DFT results

Measurements on CdTe (zincblende, F-43m) find a hole mass of 0.66 m_e (77 K). With MVS, we obtain for CdTe [P42/mnm] a m$_{h}$* (harmonic average over directions) of 0.419 mₑ. With DFT (LDA), we obtain for tetragonal carbon dioxide [No. 136] (at 2 GPa) (remark: doubtful) a m$_{h}$* (harmonic average over directions) of 2.204 mₑ. Calculations on Ca2ScNbO6 [P4/mmm] with DFT-r2SCAN (remark: doubtful) yield a m$_{h}$* (harmonic average over directions) of 1.383 mₑ. With DFT-PBEsol, we obtain for tetragonal Zn$_{4}$HgS$_{3}$Se$_{2}$ [No. 119] a m$_{h}$* (harmonic average over directions) of 0.262 mₑ, a Voigt–Reuss–Hill shear modulus of 27.32 GPa, an aggregate Young's modulus Y (VRH) of 72.46 GPa, an elastic stiffness constant C$_{11}$ of 113.2 GPa and an elastic stiffness constant C$_{12}$ of 35.56 GPa. Calculations on orthorhombic chlorine [No. 64] (at 6 GPa) with vdW-DF-cx (remark: doubtful) yield a m$_{h}$* (harmonic average over directions) of 2.316 mₑ. Calculations on BaGe3O4 [P-62c] (+2.4% biaxial strain in the (10-10) plane, other dimensions held) with DFT-PBEsol yield a m$_{h}$* (harmonic average over directions) of 0.861 mₑ, a total energy per atom referenced to zero strain of 6.824 meV per atom and a half-trace of the in-plane stress tensor (compression negative) of 2.763 GPa. Calculations on orthorhombic CsO$_{2}$Cl [No. 63] with DFT-PBEsol yield a m$_{h}$* (harmonic average over directions) of 1.981 mₑ. With DFT (LDA), we obtain for orthorhombic PtSeO$_{4}$ [No. 63] (remark: doubtful) a m$_{h}$* (harmonic average over directions) of 1.489 mₑ. Calculations on orthorhombic LiSbS$_{2}$ [No. 62] (at 3 GPa) with DFT-PBEsol (remark: doubtful) yield a m$_{h}$* (harmonic average over directions) of 3.036 mₑ. Calculations on orthorhombic HgLi$_{2}$GeS$_{2}$Se$_{2}$ [No. 42] (+2% biaxial (001) strain at constant perpendicular cell length) with DFT-HSE06 (remark: doubtful) yield a m$_{h}$* (harmonic average over directions) of 0.623 mₑ. Calculations on C2H8CoN2O4Te2 [P21/c] (at 8 GPa) with DFT-HSE06 (remark: doubtful) yield a m$_{h}$* (harmonic average over directions) of 0.747 mₑ. Calculations on BaScAgTe3 [Cmcm] with rVV10 (remark: doubtful: the gap is so narrow that the bands may be inverted) yield a m$_{h}$* (harmonic average over directions) of 0.244 mₑ. Calculations on monoclinic FePSe [No. 14] (+0.75% strain applied along the [001] axis) with DFT-r2SCAN (remark: doubtful: the gap is so narrow that the bands may be inverted) yield a m$_{h}$* (harmonic average over directions) of 1.068 mₑ. With r2SCAN+D3(BJ), we obtain for orthorhombic C$_{2}$Cl$_{4}$N$_{3}$Sb [No. 63] (remark: doubtful) a m$_{h}$* (harmonic average over directions) of 2.309 mₑ. Calculations on monoclinic SnFBr [No. 12] with optB88-vdW yield a m$_{h}$* (harmonic average over directions) of 0.765 mₑ. With rVV10, we obtain for C4O2Se4 [P21/c] (-0.75% biaxial strain in the (010) plane) (remark: doubtful) a m$_{h}$* (harmonic average over directions) of 2.440 mₑ. With WC, we obtain for HP-clinoenstatite magnesium metasilicate (remark: doubtful) a m$_{h}$* (harmonic average over directions) of 2.540 mₑ. Calculations on orthorhombic BaNiO2 [Cmcm] ((100) biaxial strain, ε = +0.8%) with DFT (LDA) (remark: doubtful: the gap is so narrow that the bands may be inverted) yield a m$_{h}$* (harmonic average over directions) of 1.366 mₑ. Calculations on wolframite indium niobate with DFT-PBEsol yield a m$_{h}$* (harmonic average over directions) of 1.947 mₑ. With DFT (LDA), we obtain for Ca2TeCl2 [P-3m1] a m$_{h}$* (harmonic average over directions) of 0.562 mₑ, a Voigt–Reuss–Hill shear modulus of 20.84 GPa, an aggregate Young's modulus Y (VRH) of 54.63 GPa, an elastic stiffness constant C$_{11}$ of 69.29 GPa and an elastic stiffness constant C$_{12}$ of 35.31 GPa. With DFT-r2SCAN, we obtain for monoclinic C$_{6}$HF$_{2}$N$_{3}$O$_{6}$ [No. 5] (at 1.5 GPa) a m$_{h}$* (harmonic average over directions) of 3.391 mₑ. With DFT-r2SCAN, we obtain for orthorhombic SnAg$_{2}$S$_{2}$Te [No. 44] (remark: doubtful) a m$_{h}$* (harmonic average over directions) of 0.191 mₑ. With GLLB-SC, we obtain for Y2Se3 [R-3] a m$_{h}$* (harmonic average over directions) of 0.557 mₑ. Calculations on delafossite silver indium oxide (-3% biaxial (11-20) strain at constant perpendicular cell length) with DFT-r2SCAN (remark: doubtful) yield a m$_{h}$* (harmonic average over directions) of 0.749 mₑ. With r2SCAN+D3(BJ)-ATM, we obtain for orthorhombic C$_{6}$H$_{2}$Br$_{2}$N$_{2}$O [No. 19] (at 1 GPa) a m$_{h}$* (harmonic average over directions) of 5.261 mₑ. Calculations on Ba3ZnN2O [P4/mmm] with DFT-PBEsol (remark: doubtful) yield a m$_{h}$* (harmonic average over directions) of 0.613 mₑ. With mBEEF, we obtain for BiSeI [P21/m] (+1% biaxial strain in the (100) plane, other dimensions held) a m$_{h}$* (harmonic average over directions) of 2.058 mₑ. Calculations on C6Cl2N4S2 [P21/c] (at 6 GPa) with rVV10 yield a m$_{h}$* (harmonic average over directions) of 2.409 mₑ. Calculations on triclinic BiNa$_{2}$LaS$_{4}$ [No. 2] (-1% strain applied along the [001] axis) with DFT-PBEsol yield a m$_{h}$* (harmonic average over directions) of 0.926 mₑ, a total energy per atom referenced to zero strain of 0.522 meV per atom and a uniaxial stress (+ tensile, − compressive) of -0.619 GPa. Calculations on tetragonal ZnNa$_{2}$SiSe$_{4}$ [No. 82] with AM05 (remark: doubtful) yield a m$_{h}$* (harmonic average over directions) of 0.556 mₑ. Calculations on tetragonal FeSr$_{2}$AsO$_{6}$ [No. 87] (ferromagnetic order) with DFT-HSE06 (remark: doubtful) yield a m$_{h}$* (harmonic average over directions) of 1.091 mₑ. Calculations on triclinic C$_{26}$H$_{12}$Se$_{8}$ [No. 2] (constrained to the C$_{26}$H$_{12}$S$_{8}$ lattice) with r2SCAN+D3(BJ) (remark: doubtful) yield a m$_{h}$* (harmonic average over directions) of 0.822 mₑ.